{"compound": "gaseous MnCl(CO)5", "system": "name: pentacarbonylchloromanganese", "method": "ωB97M-V//ωB97X-D3(BJ)", "proportion of Mn 3d character in the extra electron's orbital in the optimised anion structure [%]": 38, "proportion of C 2p character in the extra electron's orbital in the optimised anion structure [%]": 23, "proportion of Cl 3p character in the extra electron's orbital in the optimised anion structure [%]": 17, "proportion of O 2p character in the extra electron's orbital in the optimised anion structure [%]": 11, "proportion of C 2s character in the extra electron's orbital in the optimised anion structure [%]": 6, "fraction of the relaxed anion's excess-electron orbital outside the occupied free-atom shells [%]": 4}